Computed values

r2SCAN meta-GGA predicts that NaLi2BN2 in I4mm has an electronic contribution to the dielectric constant of 3.22, a lowest optic-mode frequency ω_opt,min of 27 1/cm and a wavenumber of the highest vibrational mode at the Brillouin zone center with TO–LO splitting of 1829 1/cm.
r2SCAN meta-GGA gives Na3TeF in P6_3/mmc, hexagonal an electronic contribution to the dielectric constant of 3.75, a lowest optic-mode frequency ω_opt,min of 58 1/cm, a wavenumber of the highest vibrational mode at the Brillouin zone center with TO–LO splitting of 322 1/cm and a frequency of Na vibrating in phase with its periodic images of 170 1/cm.
r2SCAN meta-GGA predicts that AcYFr2S4 in R-3m, rhombohedral has an electronic contribution to the dielectric constant of 4.48, a lowest optic-mode frequency ω_opt,min of 32 1/cm and a frequency of the highest phonon mode of 277 1/cm.
r2SCAN meta-GGA predicts that sodium pertechnetate in P4/nbm, tetragonal has an electronic contribution to the dielectric constant of 2.63, a lowest optic-mode frequency ω_opt,min of -99 1/cm and a wavenumber of the highest vibrational mode at the Brillouin zone center with TO–LO splitting of 963 1/cm.
r2SCAN meta-GGA gives RbB5C in Pm, monoclinic an electronic contribution to the dielectric constant of 5.93, a wavenumber of the lowest optical phonon at the Γ point of 134 1/cm and a wavenumber of the highest vibrational mode at the Brillouin zone center with TO–LO splitting of 1188 1/cm.
r2SCAN meta-GGA gives BeNaP in P4/nmm, tetragonal an electronic contribution to the dielectric constant of 6.66, a wavenumber of the lowest optical phonon at the Γ point of 161 1/cm, a wavenumber of the highest vibrational mode at the Brillouin zone center with TO–LO splitting of 607 1/cm and a Pekar factor 1/ε_∞ − 1/ε_0 of 0.0661.
r2SCAN meta-GGA gives α-zirconium nitride iodide in Pmmn, orthorhombic an electronic contribution to the dielectric constant of 5.94.
r2SCAN meta-GGA predicts that Li2MoO4 in I-42m has an electronic contribution to the dielectric constant of 2.82, a wavenumber of the lowest optical phonon at the Γ point of 181 1/cm and a wavenumber of the highest vibrational mode at the Brillouin zone center with TO–LO splitting of 928 1/cm.
r2SCAN meta-GGA predicts that K2YScO4 in C2/m has an electronic contribution to the dielectric constant of 3.48, a wavenumber of the lowest optical phonon at the Γ point of 115 1/cm, a wavenumber of the highest vibrational mode at the Brillouin zone center with TO–LO splitting of 584 1/cm, a wavenumber of the lowest infrared-active vibration of 166 1/cm and a birefringence in the static limit of 1.96.
r2SCAN meta-GGA gives K7TaAs4 in Pmn21 an electronic contribution to the dielectric constant of 5.22.
r2SCAN meta-GGA gives magnesium indium selenide in P2_1/m, monoclinic an electronic contribution to the dielectric constant of 6.37.
r2SCAN meta-GGA predicts that GaAlAs2 in R3m has an electronic contribution to the dielectric constant of 9.68.
r2SCAN meta-GGA predicts that tetragonal sodium tantalate in P4/mbm, tetragonal has an electronic contribution to the dielectric constant of 4.73, a lowest optic-mode frequency ω_opt,min of -28 1/cm and a wavenumber of the highest vibrational mode at the Brillouin zone center with TO–LO splitting of 921 1/cm.
r2SCAN meta-GGA predicts that trisodium phosphate in Pmn2_1, orthorhombic has an electronic contribution to the dielectric constant of 2.18.
r2SCAN meta-GGA gives TlCsTe2 in I-4m2, tetragonal an electronic contribution to the dielectric constant of 8.27.
r2SCAN meta-GGA gives BiRbSbF7 in Pmn2_1, orthorhombic an electronic contribution to the dielectric constant of 2.61, a wavenumber of the lowest optical phonon at the Γ point of -29 1/cm and a wavenumber of the highest vibrational mode at the Brillouin zone center with TO–LO splitting of 582 1/cm.